Compound; Case; Theory; Remark; Result
interstitial H near the interface of SiO2 on Si0.75Ge0.25(110) strained to Si; 0.2 Å into the Si0.75Ge0.25 from interface 1, bonded to 1 Si at charge +1, bonded to 1 Si at charge -1; HSE06; "one site in one model; its rebonding leaves an atom further out short of a bond; its depth differs with its charge; this method missed its lab check"; "+1/-1 CTL relative to the Si₀.₇₅Ge₀.₂₅ VBM 0.67 eV; conduction band minimum of Si₀.₇₅Ge₀.₂₅ minus the (+1/-1) charge transition level 0.23 eV; defect level (+1/-1) above EV of a-SiO₂ 4.48 eV; thermodynamic transition level (+1/-1), energy below the conduction band minimum of amorphous SiO₂ 2.99 eV"
Si vacancy near the interface in a HfO₂/SiO₂/Si₀.₇₅Ge₀.₂₅(001) stack, Si₀.₇₅Ge₀.₂₅ strained to Si; 1.6 Å into the Si0.75Ge0.25 from interface 4, the lower (001) face of Si0.75Ge0.25 against SiO2, at a site bonded to 4 Si; r2SCAN; "one site in one model; one charge is only metastable; the defect moves or rebonds away from this site; includes a wider rearrangement of the stack; not converged with the cell's size; the same calculation in HSE06 missed its lab check"; "+2/0 CTL relative to the Si₀.₇₅Ge₀.₂₅ VBM -0.97 eV; +1/0 CTL relative to the Si₀.₇₅Ge₀.₂₅ VBM -0.68 eV"